formula, symmetry, method, heat of formation [eV per atom]
rhombohedral Ni3Pd, #166, MACE-MPA-0 (machine-learned potential), 0.07